Calculated properties

Calculations on layered hexagonal ZnO alloyed with Li and Al (8.33% and 8.33% of the cation sublattice, respectively), flat layers imposed (fully relaxed, single Zn40Li4Al4O48 SQS) with DFT-r2SCAN (remark: not checked against measurements) yield a ΔE relative to wurtzite of 77.2 meV per formula unit.

With DFT-r2SCAN, we obtain for Zn0.67Mg0.33O, layered hexagonal, buckling suppressed by constraint, Ge dopant on 4.17% and compensating V_cation on 4.17% of cation sites (fully relaxed, single Zn28Mg16Ge2O48 SQS) (remark: not checked against measurements) a ΔE relative to wurtzite of 22.1 meV per formula unit.

Calculations on rs-GaN with 25 cation% Be and 25 cation% Hf (fully relaxed, single Ga24Be12Hf12N48 SQS) with DFT (LDA) (remark: the same calculation in r2SCAN+rVV10 missed its lab check) yield a ΔE relative to wurtzite of 388.0 meV per formula unit.

Calculations on rock salt AlN with Li on 2.08% of the cation sites and Hf on 4.17% of the cation sites (stress-free, one quasi-random Al45Hf2LiN48 cell) with DFT-PBEsol (remark: the same calculation in r2SCAN+rVV10 missed its lab check) yield a ΔE relative to wurtzite of 172.1 meV per formula unit.

With HSE06 on r2SCAN+rVV10 geometries, we obtain for rs-GaN with 8.33 cation% Zn and 8.33 cation% Sn (fully relaxed, single Ga40Zn4Sn4N48 SQS) (remark: the same calculation in r2SCAN+rVV10 missed its lab check) a ΔE relative to wurtzite of 849.0 meV per formula unit.

With DFT (LDA), we obtain for zinc blende AlN with Ga on 16.7% of the cation sites and Y on 16.7% of the cation sites (stress-free, one quasi-random Al32Ga8Y8N48 cell) (remark: not checked against measurements) a ΔE relative to wurtzite of 49.9 meV per formula unit.

Calculations on zinc blende AlN co-doped with 12.5% Be and 12.5% Sn on the cation sites (fully relaxed, single Al36Be6Sn6N48 SQS) with DFT-r2SCAN (remark: not checked against measurements) yield a ΔE relative to wurtzite of 4.8 meV per formula unit.

Calculations on Ca-doped layered hexagonal Zn0.67Mg0.33O (8.33% of cation sites, layers held flat) (fully relaxed, single Zn28Mg16Ca4O48 SQS) with r2SCAN+rVV10 (remark: not checked against measurements) yield a ΔE relative to wurtzite of 30.3 meV per formula unit.